First-principles data

We ran HSE06 (CP2K, on relaxed structures) on Si migration along the Si⁰–Si²⁺–O path at the Si(001)/SiO2 interface (model A, entry 38, Si–Si = 2.34 Å, ∠Si–O–Si = 143°) and found that its form. energy w.r.t. the atom in c-Si is 4.25 eV and its ΔE of the hop is 0.273 eV.
When Pb hopping along Si⁰-Ge(for Si³⁺)-O at a Si(001)/SiO2 interface, model A (entry 1: Si-Si 2.39 Å, Si-O-Si 118°) at +2.5% strain is calculated with HSE06, the form. energy w.r.t. the atom in c-Si is 2.61 eV and the ΔE of the hop is -0.630 eV.
We ran r2SCAN (VASP, on a learned potential's structure) on sulfur diffusion via the Si²⁺–O–Si⁴⁺ bridge (across site 15, ∠Si–O–Si = 142°) in Si(001)/SiO2 interface model A and found that its form. energy w.r.t. the atom in c-Si is 1.34 eV and its ΔE of the hop is 0.391 eV.
We ran PET-MAD (a learned potential) on the As jump along the O-Si⁴⁺-O unit around site 20 (Si-O-Si bond angles of 140° and 155°) in model D of the Si(111)-SiO2 interface and found that its form. energy w.r.t. the atom in c-Si is 4.02 eV and its ΔE of the hop is 0.463 eV.